surface reaction SiCl4* → SiCl3* + Cl* on the Ni-terminated δ-Ni2Si(100) surface (axes b < a < c); r²SCAN+rVV10//rev-vdW-DF2 (remark: not checked against measurements); reaction energy E_rxn, non-interacting separate adsorbates: -1.18 eV
decomposition of surface-bound CH3OH to surface-bound CH2OH and H on Rh(111) with 6.0 coadsorbed CO per nm², 1.01 nm² surface supercell; r²SCAN+rVV10//rev-vdW-DF2 (remark: not checked against measurements; the slab's lower magnetic state isn't used); reaction energy E_rxn, non-interacting separate adsorbates: -0.02 eV
substrate-free ZrO2 film with a thickness of 8 cation layers, cut parallel to the (101) plane of the polar Pca21 crystal, Ps along c, 1 × (NH2⁻ on the + face, H⁺ on the − face) adsorbed per cell of area 37 Å²; one-shot HSE06 on r²SCAN+rVV10 orbitals and geometries (remark: not checked against measurements; sensitive to the arrangement of H; the k-mesh can miss a band edge); ionization energy (IE) of the surface toward which the polarization points: 6.83 eV; ionisation energy at the polarisation's negative face: 6.65 eV; electron affinity E_vac − EC on the side with positive bound polarization charge: 1.77 eV; electron affinity of the negative polar surface: 1.59 eV; calculated E_gap (counting any surface states): 5.05 eV
amorphous InGaZnO4 (cooled at 270 K/ps), Zn atom (bonded to 5 O; 3.91 Å from the defect) at interstitial H (charge -1; as H on metal; nearest metals Ga at 1.7 Å, Zn at 1.8 Å, Zn at 2.6 Å, In at 3.0 Å and Ga at 3.1 Å); r2SCAN (remark: such values missed their lab check; a learned potential made the glass; usually not the lowest form at this charge); nuclear quadrupole coupling constant C_Q of ⁶⁷Zn: 25.5 MHz; ηQ: 0.52
amorphous indium gallium zinc oxide with an atomic ratio of In:Ga:Zn = 10:1:1, O atom (bonded to 2 In and 1 Ga; 2.70 Å from the defect) at interstitial H (charge +1; as a hydroxyl; nearest metals In at 2.6 Å, In at 2.7 Å, In at 2.7 Å, Ga at 2.9 Å and In at 3.0 Å); HSE06 on r²SCAN geometries (remark: such values missed their lab check; a learned potential made the glass); ¹⁷O quadrupole coupling C_Q (eQV_zz/h): 6.76 MHz
gas-phase elimination of the OH⁻ anion from CrO(OH)⁻ to leave CrO; ωB97M-V//ωB97X-D3(BJ) (remark: not checked against measurements); dissociation energy at 0 K: 4.01 eV
clean W(110) surface, full inhibitor layer of p-toluidine (bound by toluidine → C7H8N* + ½ H2), lateral cell area 1.48 nm², 2.0 molecules per square nanometre; rev-vdW-DF2//r²SCAN+rVV10 (remark: r2SCAN+rVV10 missed its lab check on layers' densities and losses); mean ΔE_rxn per molecule: -2.59 eV; energy change on re-adsorption of the most loosely bound inhibitor molecule: -1.73 eV
monoclinic HfO2 (P21/c), Se on O's site, in its lowest form at each charge; DD-r²SCAN (remark: the supercell may bias an open shell's anisotropy; not checked against measurements); strain derivative of the defect formation energy, dE_f/dε, for biaxial tension in the (001) plane, q = -1, EF at the VBM: -376 meV/%; slope of defect formation energy vs. tensile strain, uniaxial stress along [100], charge -1, Fermi level at the valence band edge: -94 meV/%
gaseous SnCl3(NMe2)⁺, doublet, cation of: trichloro(dimethylamido)tin; ωB97X-D3(BJ); ZPE correction: 2.301 eV
BN(CH3)2* → N(CH3)2* + B* on Mo(321); harmonic transition-state theory on optB88-vdW//rev-vdW-DF2 (remark: the same calculation in rev-vdW-DF2 missed its lab check on barriers); log10 of the forward rate constant in s⁻¹ at 200 °C: 1.4; log10 of the forward rate constant in s⁻¹ at 300 °C: 3.5; log10 of the forward rate constant in s⁻¹ at 400 °C: 5.0; log10(k_rev/s⁻¹) at 300 °C, per site at unit coverages: 3.4
F at a subsurface interstitial site of the Al/Ir-terminated IrAl(110) surface, 5 F* per cell, areal density 9.8 nm⁻², weakest-binding one moved to its minimum-energy site 2.15–4.3 Å under the surface, other F* staying adsorbed; rev-vdW-DF2 (remark: the layer reconstructs the surface, and other reconstructions may be lower; a whole plane shifted sideways, so it may depend on the slab's size; metastable, as a structure with a displaced host atom lies over 1 eV lower); maximal host-lattice displacement u_max produced jointly by all F atoms in the cell: 1.50 Å; host-lattice strain energy per cell due to all F atoms: 5.22 eV
orthorhombic germanium selenide, substitutional sodium impurity at the germanium site; HSE06 (remark: not checked against measurements); upper limit of the stable charge-state range: 0.00 e; lowest stable charge state: -1 e
a-Al2O3 slab with 7.2 surface OH per nm², reaction O-H* + Mo(NMe2)4 → O-Mo(NMe2)3* + HNMe2 (Mo(NMe2)4 = tetrakis(dimethylamido)molybdenum) at a full inhibitor layer of bis(dimethylamino)dimethylsilane (bound by SiMe2(NMe2)2 + H* → SiC4H12N* + C2H7N; 1.8 per nm²), less one molecule per cell,, 1.11 nm² surface unit cell; r²SCAN+rVV10 (remark: an unconfirmed saddle; one patch of a glass that a learned potential made; the slab has a lower form); Bader charge of the reacting Mo atom at the transition state: 1.89 e; Bader charge of the reacting N atom at the transition state: -1.16 e
[Ru(H2O)6]³⁺ + C3H4N2 ⇌ [Ru(C3H4N2)(H2O)5]³⁺ + H2O in water, ligand, in any protonation state: pyrazole; PBE0-D3(BJ)/SMD//B3LYP-D4 with 12 explicit outer waters (remark: the same calculation in ωB97M-V/SMD missed its lab check; the method's mean absolute error on like measurements is 2.2 log units); log10 of the stability constant at 25 °C: 8.0
Si(100)-(2×1), with one NH2 and one H on each dimer, and every NH2 on the same side of the row, band of the bend of SiH bonded to three Si (6 modes per cell) at the reacting site before the step N-H* + HfCl4 → N-HfCl3* + HCl, 1.2 nm² cell; r²SCAN+rVV10; lowest harmonic frequency in the band: 602 cm-1; harmonic vibrational frequency of the band's highest mode: 626 cm-1
silicon carbide (SiC) (#186), substitutional V on the Si site at the Si-core 90° Shockley partial in the basal plane, 4H polytype, Burgers vector 1/3⟨1-100⟩, line along ⟨11-20⟩, glide plane (0001), core structure: glide set, with the double-period reconstruction, one defect per 12.3 Å of line; r2SCAN (remark: this method missed its lab check in Si); segregation energy to the dislocation for charge state 0, sign chosen so that positive means attraction: 0.90 eV; segregation energy to the dislocation for charge state +1, sign chosen so that positive means attraction: 0.52 eV; segregation energy to the dislocation for charge state -1, sign chosen so that positive means attraction: 1.07 eV
gaseous Te(SiH3)Cl⁻, doublet, anion of: chloro(silyl)tellurium; ωB97X-D3(BJ); ZPE correction: 0.711 eV; lowest harmonic vibrational wavenumber: 73 cm-1; highest harmonic vibrational frequency: 2231 cm-1
an adlayer of CH3C on Ru(10-15), 1.35 nm² cell; RPBE//rev-vdW-DF2; mean formation energy per adsorbate at 0.7 per nm², against CH4(g) and H2(g): 1.80 eV; mean formation energy per adsorbate at 3.0 per nm², against CH4(g) and H2(g): 1.63 eV; mean formation energy per adsorbate at 4.4 per nm², against CH4(g) and H2(g): 1.64 eV; mean formation energy per adsorbate at 5.9 per nm², against CH4(g) and H2(g): 1.75 eV; mean formation energy per adsorbate at 7.4 per nm², against CH4(g) and H2(g): 1.95 eV; mean formation energy per adsorbate at 8.9 per nm², against CH4(g) and H2(g): 2.12 eV
second intermediate in the aqueous cleavage of the Si-O bond of Si(OH)-O at a corner of the cube Si8O12, whose other corners bear H (a cluster model of SiO2) by HF with H3O⁺, 3 further explicit waters, etchant at 1 mol/L, its parts already together, associative path; at this point: adduct; B3LYP-D4/C-PCM; interatomic distance r(Si-O) for the bond to the departing group: 1.674 Å; internuclear separation R(Si–F) of the new bond: 1.839 Å; angle between the newly bound group and the leaving group at the reaction center: 86 deg
a-In-Zn-O (cation ratio In:Zn = 1:3), O atom (bonded to 2 In and 2 Zn; 3.03 Å from the defect) at an O vacancy holding two H (charge +2; as one H on metal and a hydroxyl; the missing O was bonded to 1 In and 3 Zn; nearest metals Zn at 1.9 Å, Zn at 1.9 Å, In at 2.4 Å, Zn at 2.5 Å and Zn at 3.0 Å); r2SCAN (remark: not checked against measurements; a learned potential made the glass; without the cell's charged background, about 0.2 eV higher per unit of positive charge; with the core hole its sign may differ); initial-state O 1s core-level binding energy shift relative to the O average in the defect-free film: 0.11 eV; initial-state oxygen 1s core-electron binding energy minus that of the same atom without the defect: 0.18 eV
isolated neutral La–Hg diatomic system, lowest state identified, atoms colliding head-on, vs. initial relative kinetic energy; scalar-relativistic Hartree-Fock (remark: not checked against measurements); turning-point distance for a collision energy of 1 eV: 2.679 Å; turning-point distance for a collision energy of 3 eV: 2.352 Å; turning-point distance for a collision energy of 10 eV: 1.973 Å; turning-point distance for a collision energy of 30 eV: 1.635 Å; turning-point distance for a collision energy of 100 eV: 1.307 Å; turning-point distance for a collision energy of 300 eV: 1.046 Å
OH on S's site in free-standing monolayer 1T-ZrS2; rev-vdW-DF2 (remark: a shallow level, mostly set by the cell's size; depends on the cell's size; such values missed their lab check); transition level ε(+/0) measured from the VBM: 0.95 eV; transition level ε(+/0) measured down from the CBM: 0.18 eV; (+1/0) charge transition level relative to the vacuum level: -5.64 eV
bare C54-TiSi2(001) slab, reaction Ru(tmm)(CO)3 → Ru(tmm)(CO)2* + CO* (Ru(tmm)(CO)3 = tricarbonyl(trimethylenemethane)ruthenium) at a full inhibitor layer of 3-hexyne (bound by hexyne → C6H9* + H*; 2.6 per nm²), 1.57 nm² periodic slab, gas held at 10 Pa; transition-state theory on r²SCAN+rVV10 (remark: not checked against measurements; an unconfirmed saddle; the slab has a lower form; with estimated vibrations); Ea(from adsorbed state, 250 °C) in the Arrhenius rate law: 1.51 eV; log10 of the prefactor of the reaction from the adsorbed state in s⁻¹ at 250 °C: 11.4; log10(k/s⁻¹) from the adsorbed state at 250 °C: -3.1; lg(k_rev/s⁻¹), T = 250 °C: 4.9; log10 of the site-normalized forward reaction rate in s⁻¹ at 250 °C, treating the reaction as irreversible: -12.4
amorphous indium gallium zinc oxide with an atomic ratio of In:Ga:Zn = 3:1:2, O atom (bonded to 1 In, 1 Ga and 1 Zn; 2.90 Å from the defect) at an O vacancy holding one H (charge -1; as H on metal; the missing O was bonded to 3 In; nearest metals In at 1.5 Å, In at 2.2 Å, Ga at 2.5 Å, In at 2.7 Å and In at 3.5 Å); r2SCAN (remark: such values missed their lab check; a learned potential made the glass; it may ionize in a larger cell; metals trap two of the electrons, and in HSE06 such forms are almost never as stable as charge +1; includes a lasting rearrangement of the glass); ¹⁷O quadrupole coupling C_Q (eQV_zz/h): 3.69 MHz; ηQ: 0.63
amorphous indium gallium zinc oxide with an atomic ratio of In:Ga:Zn = 5:1:6, Zn atom (bonded to 4 O; 2.23 Å from the defect) at an O vacancy (charge +2; the missing O was bonded to 2 In and 2 Zn; nearest metals In at 2.2 Å, Zn at 2.2 Å, Zn at 2.2 Å, In at 2.3 Å and Zn at 3.6 Å); r2SCAN (remark: such values missed their lab check; a learned potential made the glass; includes a lasting rearrangement of the glass; the sign means little, as η is near 1); nuclear quadrupole coupling constant C_Q of ⁶⁷Zn: 17.1 MHz; ηQ: 0.95
(100)-(2×1) Si0.5Ge0.5 with one H on each dimer atom, etch step (*Si)2(*SiH)GeF + HF(g) → (*Si)(*SiH)GeF2 + *SiH (HF breaking the Ge-Si back bond), initial Ge site coordination: 1 F at 1.76 Å + 3 Si at 2.40/2.41/2.45 Å, A_cell = 1.22 nm²; r²SCAN+rVV10 (remark: one random arrangement of the alloy); zero-point correction to the activation barrier from the adsorbed state: -0.15 eV; zero-point energy correction to the transition-state energy, relative to the separated reactants: -0.07 eV; zero-point energy contribution to the adsorption energy prior to reaction: 0.08 eV; ZPE(product) − ZPE(separated reactants): 0.01 eV
β-phase Si3N4 (0001) surface with areal densities of 6.0 NH2/nm² and 6.0 NH/nm², band of the N-C stretch of CH3 bonded to N (mixed with the C-C stretch of CH3 bonded to C; the 2nd highest in wavenumber of 3 such; one mode per cell) at the reacting site after the step N-H* + Hf(NEtMe)4 → N-Hf(NEtMe)3* + HNEtMe, 1.5 nm² supercell; r²SCAN+rVV10 (remark: the product may have lower forms); d_avg of the bonds involved in the stretching mode: 1.451 Å; Cartesian force constant of the bonded pair projected onto the bond axis: 19.5 eV/Å²; relative weight of the specified vibration in the band: 34 %
model 2 of the a-SiO2/a-InGaZnO4 interface with a nearby O vacancy and added H, in the amorphous SiO2, 0.4 Å away from interface 1; HISS (remark: one site in one model; includes a wider rearrangement of the stack; not checked against measurements); dissociation energy for release of a free H atom, defect charge q = +1 in both initial and final states: 4.02 eV; dissociation energy for release of a free H atom, defect charge q = 0 in both initial and final states: 0.89 eV; detachment energy of hydrogen as a free atom when the Fermi level lies at the conduction band edge of amorphous InGaZnO4: 2.43 eV
a-In-Ga-O (cation ratio In:Ga = 1:1), O atom (bonded to 1 In and 2 Ga; 2.96 Å from the defect) at an O vacancy (charge +2; the missing O was bonded to 2 In and 1 Ga; nearest metals In at 2.2 Å, In at 2.2 Å, Ga at 2.3 Å, Ga at 3.5 Å and Ga at 3.5 Å); r2SCAN (remark: not checked against measurements; a learned potential made the glass; without the cell's charged background, about 0.2 eV higher per unit of positive charge; with the core hole its sign may differ); initial-state O 1s core-level binding energy shift relative to the O average in the defect-free film: 0.06 eV; initial-state oxygen 1s core-electron binding energy minus that of the same atom without the defect: 0.42 eV
wurtzite gallium nitride, substitutional fluorine impurity at the nitrogen site, total spin moment of 0 μB in the +2 charge state and 1 μB in the +1 charge state; DD-r²SCAN (remark: one charge is never the lowest (negative U); from an extrapolated curve; such values missed their lab check); relaxation energy in charge state +1, from the equilibrium geometry of charge state +2: 1.02 eV
O vacancy with added 2 H near the interface of HfO2/SiO2 on Si0.75Ge0.25(001) strained to Si, on the amorphous SiO2 side, 0.1 Å from interface 1 between SiO2 and the top (001) face of Si0.75Ge0.25; HISS (remark: one site in one model; not checked against measurements); Eb relative to 2 free H atoms (positive if bound), at fixed charge q = 0: 4.80 eV; binding energy (positive if bound) relative to 2 free H atoms (Fermi level at the VBM of Si0.75Ge0.25): 4.80 eV; binding energy (positive if bound) relative to 2 free H atoms (Fermi level at mid-gap of Si0.75Ge0.25): 4.80 eV; binding energy (positive if bound) relative to 2 free H atoms (Fermi level at the CBM of Si0.75Ge0.25): 4.80 eV
hydrolytic Si–N scission mediated by aqueous H3PO4 in a Si(NH2)F2-NHSiH3 cluster representing silicon nitride, plus 3 explicit H2O, etchant conc. 1 M, proceeding associatively; ωB97M-V/C-PCM//B3LYP-D4 (remark: this method missed its lab check); reactant-complex free energy at 25 °C, referenced to the free reactants: 45.1 kJ/mol; free energy of the Si–O bond-forming transition state TS1 relative to the isolated reactants at 25 °C: 50.9 kJ/mol; ΔG of the first intermediate (adduct) vs. separated reactants at 25 °C: -14.8 kJ/mol; free energy of the second transition state (formation of the Si–O bond) relative to the isolated reactants at 25 °C: 8.8 kJ/mol; Gibbs free energy change from the separated reactants to the second intermediate, an adduct, at 25 °C: -11.9 kJ/mol; Gibbs energy ΔG of transition state 3 (involving 2 hydrogen transfers) at 25 °C referenced to the reactants at infinite separation: 16.0 kJ/mol